DFT results

Compound, Symmetry, System, Method, Remark, Quadrupole coupling eQVzz/h of ⁹¹Zr [MHz], Net spin on the atom (in its Voronoi cell) [electrons]
monoclinic ZrO2, P21/c, "Ge on Zr's site next to La on Zr's site, charge 0, spin 1/2, about C1 symmetry, nucleus: Zr with 7 O at 2.02 to 2.37 Å, 2.13 Å from the atom with the most spin", r²SCAN on HSE06 geometries, "a lower, rearranged state exists", -41.6, -0.016
ordered Hf0.5Zr0.5O2, Pc, "Al–Si complex (Al_{Hf}–Si_{Hf}), polar orthorhombic phase, Hf and Zr in alternate (001) planes, charge 0, spin 1/2, about C1 symmetry, nucleus: Zr with 7 O at 2.02 to 2.37 Å, 2.15 Å from the atom with the most spin", DD-PBE0 on HSE06 geometries, "a lower, rearranged state exists", 34.6, -0.009